crystal; system; method; remark; result
amorphous InGaZnO4 of low density (4.75 g/cm³); 24 Ga atoms, defect-free, quenched sample 6; r²SCAN; "such values missed their lab check; a learned potential made the glass"; "mean absolute ⁷¹Ga NQCC (C_Q) over all Ga nuclei 17.7 MHz; mean absolute value of C_Q (eQV_zz/h) for ⁷¹Ga in the 22 GaO4 units 18.0 MHz"
amorphous In-Ga-Zn oxide (In:Ga:Zn = 3:1:1); 14 Ga atoms, defect-free, quenched sample 3; HSE06 on r2SCAN geometries; "such values missed their lab check; a learned potential made the glass"; "mean absolute ⁷¹Ga NQCC (C_Q) over all Ga nuclei 17.5 MHz; mean absolute value of C_Q (eQV_zz/h) for ⁷¹Ga in the 12 GaO4 units 18.0 MHz"
amorphous Ga-Zn mixed oxide with a molar Ga-to-Zn ratio of 2:1; 48 Ga atoms, non-defective cell, melt-quench realization 2; LAK on r2SCAN geometries; "such values missed their lab check; a learned potential made the glass"; "mean absolute ⁷¹Ga NQCC (C_Q) over all Ga nuclei 16.8 MHz; mean absolute value of C_Q (eQV_zz/h) for ⁷¹Ga in the 37 GaO4 units 17.8 MHz; mean absolute value of C_Q (eQV_zz/h) for ⁷¹Ga in the 10 GaO5 units 13.0 MHz"
amorphous 5:1:6 indium-gallium-zinc oxide; 6 Ga atoms, non-defective cell, melt-quench realization 4; LAK on r2SCAN geometries; "such values missed their lab check; a learned potential made the glass"; "mean absolute ⁷¹Ga NQCC (C_Q) over all Ga nuclei 16.0 MHz; mean absolute value of C_Q (eQV_zz/h) for ⁷¹Ga in the 5 GaO4 units 17.1 MHz"